Q: What does DFT-r2SCAN give for ordered LiAlSe₁.₅Te₀.₅ in C2?
A: The softest optical mode frequency at q = 0 (negative if unstable) is 72.16 1/cm, the relative permittivity ε_r (electronic contribution, averaged over directions) is 4.865 and the n_avg (long-wavelength limit, mean over directions) is 2.206.

Task: estimate the DFT-r2SCAN result for TiCoGe in P-62m (-3.6% uniaxial strain along [11-20]).
Answer: total magnetic moment per atom 0.2 μ_B/atom

Task: estimate the DFT-HSE06 result for LiO₈ in Cm (1.5 GPa) (remark: doubtful: it relaxed to a cell whose proportions differ from the given one's by over 8%).
Answer: near-Fermi-level density of states (DOS, window half-width ≈ 0.2 eV) 0.158 states/eV per atom

Task: estimate the BEEF-vdW result for Hf6MoWCo4 in I4/mmm.
Answer: elastic constant C33 268.1 GPa, elastic constant C44 54.49 GPa, Hill-averaged Poisson ratio 0.339, longitudinal acoustic velocity (polycrystalline average) 4.285 km/s, transverse acoustic velocity v_T in polycrystalline form 2.118 km/s and Debye temperature (elastic) 276.9 K